Calculated properties

β-Si₃N₄(101̄0) slab capped with 4.5 NH₂/nm² and 4.5 NH/nm², etch step (*N)2SiF2 + HF(g) + HF(g) → (*N)SiF3 + *NH + HF(g) (HF breaking the Si-N back bond, with a second HF as the proton's relay; once the site has reacted with 1 HF), computational cell spanning 1.32 nm² in the surface plane by HSE06-D3(BJ)//r²SCAN+rVV10 with a ωB97M-V cluster correction (remark: not checked against measurements; a proton is already shared or passed in the adsorbed state) → energy change on co-adsorbing the two unreacted molecules (negative means bound) -1.68 eV
α-cristobalite SiO₂(101) with 4.9 NH₂ per nm², etch step (*O)SiF3 + HF(g) + H2O(g) → *OH + H2O(g) + SiF4(g) (HF breaking the last Si-O back bond, with H2O as the proton's relay; once the site has reacted with 2 HF), computational cell spanning 1.63 nm² in the surface plane by r²SCAN+rVV10 (remark: not checked against measurements; a proton is already shared or passed in the adsorbed state; the surface is metastable, as it has a lower form) → energy change on co-adsorbing the two unreacted molecules (negative means bound) -1.34 eV
H-terminated Ge(110) (one H per surface Ge atom), etch step (*Ge)(*GeH)GeF2 + HF(g) + H2O(g) → (*GeH)GeF3 + *GeH + H2O(g) (HF breaking the Ge-Ge back bond, with H2O as the proton's relay; once the site has reacted with 1 HF), computational cell spanning 1.36 nm² in the surface plane by HSE06-D3(BJ)//r²SCAN+rVV10 (remark: not checked against measurements) → energy change on co-adsorbing the two unreacted molecules (negative means bound) -0.94 eV, reaction energy from separated reactants to separated products at the most favorable site found -0.44 eV